Simulation summary

We ran DFT (PBEsol) on Hf3TiO8 in Pm-3m and found that its reciprocal of the direction-averaged inverse hole effective mass is 0.680 mₑ.

We ran TASK on InGa2P3 in R3 (at 1.5 GPa) and found that its reciprocal of the direction-averaged inverse hole effective mass is 0.296 mₑ.

When kutnohorite CaMnC₂O₆ is calculated with mBJ (remark: doubtful), the reciprocal of the direction-averaged inverse hole effective mass is 5.545 mₑ.

We ran RPBE on a sheet of ordered Cd₀.₇₅Zn₀.₂₅Br₂ and found that its reciprocal of the direction-averaged inverse hole effective mass is 0.896 mₑ.

When AlSi₂NbO₈ in I-4m2 is calculated with TASK, the reciprocal of the direction-averaged inverse hole effective mass is 2.051 mₑ.

When HfO2 in C2/m (+1.6% biaxial strain in the (100) plane, other dimensions held) is calculated with DFT (PBE) (remark: doubtful), the reciprocal of the direction-averaged inverse hole effective mass is 5.079 mₑ.

When LaY₃O₆ in Cm (+0.8% uniaxial strain along [001]) is calculated with DFT (PBEsol) (remark: doubtful), the reciprocal of the direction-averaged inverse hole effective mass is 1.051 mₑ.

When Li₂O (lithium oxide) in Fm-3m (at 1.5 GPa) is calculated with r2SCAN meta-GGA (remark: doubtful), the reciprocal of the direction-averaged inverse hole effective mass is 1.417 mₑ.

When ZrSi₂O₆ in C222 (+4.5% biaxial strain in the (001) plane, other dimensions held) is calculated with DFT (PBE) (remark: doubtful), the reciprocal of the direction-averaged inverse hole effective mass is 2.857 mₑ and the elastic strain energy is 44.03 meV atom⁻¹.

When GaB₃N₂P₂ in Pmm2 (at 8 GPa) is calculated with rVV10 (remark: doubtful), the reciprocal of the direction-averaged inverse hole effective mass is 0.288 mₑ.

We ran DFT (PBEsol) on GaAs (gallium arsenide) and found that its reciprocal of the direction-averaged inverse hole effective mass is 0.065 mₑ. In the lab, GaAs (F-43m) shows a hole mass of 0.5 m_e (averaged).

When Sc2GaAlO6 in R3 is calculated with r2SCAN meta-GGA (remark: doubtful), the reciprocal of the direction-averaged inverse hole effective mass is 1.949 mₑ.